{"formula": "O vacancy with 2 Al occupying the place of 2 neighboring Hf in the interfacial region of amorphous HfO2 on amorphous In3GaZn2O8", "case": "0.1 Å from interface 1 on the amorphous HfO2 side", "xc": "HISS", "remark": "one site in one model; shallow levels aren't counted; a nearby site is lower; a lower state of another sort isn't counted; includes a wider rearrangement of the stack", "stable charge state at the VBM of amorphous In3GaZn2O8 [e]": 2, "charge state of lowest formation energy at the conduction band minimum of amorphous In3GaZn2O8 [e]": 0.00}
{"formula": "oxygen vacancy with incorporated hydrogen near the interface between amorphous Al2O3 and the amorphous In3GaZn2O8 beneath it", "case": "0.4 Å from interface 2 on the amorphous Al2O3 side", "xc": "TASK", "remark": "one site in one model; shallow levels aren't counted; the passivant doesn't stay bonded at the defect; a nearby site is lower; a lower state of another sort isn't counted; includes a wider rearrangement of the stack; its depth differs with its charge", "stable charge state at the VBM of amorphous In3GaZn2O8 [e]": 3, "charge state of lowest formation energy at the conduction band minimum of amorphous In3GaZn2O8 [e]": 1}